First-principles data

Calculations on Ag1 O16 Pt7 [P-1] with r2SCAN yield a density of 11.02 g/cm3, an E_compound − E_competing phases of 38 meV per atom, an atomisation energy per atom of 4.17 eV atom⁻¹ and an electronic DOS g(E_F) of 0.16 per eV per atom.

With our DFT code (LDA, rigid bands), we obtain for Cl|Ge3|H at +1% strain with 6×10¹² electrons per cm² an electric-field-induced band gap shift of 20 meV.

Calculations on SnSe (dopant: Na, doping density: 10^18.65/cm³, growth: 300 °C at anion share 1) with our DFT code (r2SCAN) (remark: in holes, at the solubility limit) yield a log₁₀(doping limit/cm⁻³) of 19.93.

Calculations on CsScInF7 [Pmma] with evGW0 from r2SCAN yield a smallest direct gap from eigenvalue self-consistent GW0 of 9.08 eV.

With PBEsol, we obtain for Y1 Zn2 [Imma] a total magnetic moment per atom of 0.00 Bohr magnetons per atom.

With DD-r2SCANH, we obtain for Al1 F4 Na1 [Cmcm] an offset of the lowest direct gap above the band gap computed with DD-r²SCANH of 0.00 eV.

Calculations on 4H-SiC, doped with 10^20.5 cm⁻³ Al, grown at 2200 °C with anion share 1 with VASP (PBEsol with hybrid band edges) yield a log10 of the p-type carrier density in 1/cm³ of 18.20, an acceptor binding energy of 0.354 eV, a log10 of the compensating charge concentration in cm⁻³ of 18.59 and a supersaturation of the dopant of 0.116 eV.

Calculations on the (111) surface of cubic Laves phase LaRh2 with PET-MAD yield an adsorption energy of intact CH4 from a machine-learned potential, with geometries optimized by the same potential of -0.21 eV and an E_ads(dissociated CH4, adjacent fragments, MLIP//MLIP) of -0.61 eV.

With r2SCAN+D4, we obtain for Br2 C1 Sc2 [R-3m] a formation enthalpy of -1.53 eV atom⁻¹.

Calculations on germanium in the (001) face of silicon at +3.5 percent strain with the chlorine chemical potential set to Δμ = −0.005 eV with our DFT code (r2SCAN) yield a surface energy γ of 0.385 J m⁻², an average surface stress f of 0.253 N/m, a phase-boundary distance of 1 eV and an E_segr of -0.0493 eV.

With r2SCAN+rVV10, against HSE06's band edges, we obtain for the point defect H_i in I6 In2 Th1 [P2_1/c] a donor level below the CBM of 1.94 eV, an interstitial hydrogen acceptor energy E_A − E_V of 1.00 eV and a depth of the defect's deepest level from the nearer band edge of 1.00 eV.

With r2SCAN, we obtain for the (100) surface of RbAu4Sn5 [I-4] (another cut) (remark: perhaps lowered by a distortion) a surface energy γ of 0.46 J m⁻².